First-principles data

the transition state for the gas-phase protolysis reaction RhCl3 + PH3 → Rh(PH2)Cl2 + HCl (triplet path) was studied in ωB97X-D3(BJ), where its H-Cl distance (forming bond) equals 1.54 Å and its H-Cl Mayer bond order (forming bond) equals 0.49.
Within ωB97X-D3(BJ), the reactant complex of the gas-phase protolysis Ti(N(CH3)2)2Cl2 + N2H4 → Ti(N(CH3)2)2(NH2NH)Cl + HCl (singlet) is found to have a H-Cl distance (bond that the reaction forms) of 2.55 Å and a H-Cl Mayer bond order (bond that the reaction forms) of 0.05.